First-principles data

At the HSE06 level, Zr on Al's site next to interstitial H in alpha-Al2O3 [R-3c] (charge -1, spin 1/2, about C1 symmetry, nucleus: O with 4 Al at 1.85 to 1.99 Å, 3.21 Å from the atom with the most spin) shows an isotropic ¹⁷O hyperfine coupling a of -7.14 MHz, an axial ¹⁷O hyperfine coupling b (A∥ = a + 2b) of -0.92 MHz, a quadrupole coupling eQVzz/h of ¹⁷O of 2.35 MHz, a field-gradient asymmetry η of 0.41, a net spin on the atom (in its Voronoi cell) of 0.013 electrons and a net s spin on the atom (in its PAW sphere) of 0.001 electrons.
According to HSE06, La substituting for Hf neighboring Ta substituting for Hf (La(Hf)–Ta(Hf)) in monoclinic hafnium oxide (charge +1, spin 1/2, about C1 symmetry, nucleus: O with 2 Hf at 2.04 to 2.09 Å, 1 O at 2.09 Å and 1 La at 2.35 Å, with the most spin) has an isotropic ¹⁷O hyperfine coupling a of -57.7 MHz, an axial ¹⁷O hyperfine coupling b (A∥ = a + 2b) of -78.7 MHz, a quadrupole coupling eQVzz/h of ¹⁷O of -7.81 MHz, a field-gradient asymmetry η of 0.34, a net spin on the atom (in its Voronoi cell) of 0.473 electrons and a net s spin on the atom (in its PAW sphere) of 0.010 electrons.
According to PBEsol on HSE06 geometries, Sc substituting for Zr neighboring Ta substituting for Zr (Sc(Zr)–Ta(Zr)) in monoclinic zirconia (charge +1, spin 1/2, about C1 symmetry, nucleus: O with 1 Sc at 2.06 Å and 2 Zr at 2.07 to 2.12 Å, 2.84 Å from the atom with the most spin) has an isotropic ¹⁷O hyperfine coupling a of -4.46 MHz, an axial ¹⁷O hyperfine coupling b (A∥ = a + 2b) of -11.8 MHz, a quadrupole coupling eQVzz/h of ¹⁷O of 1.03 MHz and a net spin on the atom (in its Voronoi cell) of 0.077 electrons.
According to r2SCAN on HSE06 geometries, Au on Hf's site in HfZrO4 [Pc] (polar orthorhombic phase, Hf and Zr in alternate (001) planes, charge -2, spin 1/2, about C1 symmetry, nucleus: O with 1 Zr at 2.07 Å, 1 Hf at 2.08 Å and 1 Au at 2.09 Å, 2.09 Å from the atom with the most spin) (remark: in a test radical the isotropic part was over 25% off the all-electron value) has an isotropic ¹⁷O hyperfine coupling a of -67.2 MHz and an axial ¹⁷O hyperfine coupling b (A∥ = a + 2b) of -17.4 MHz.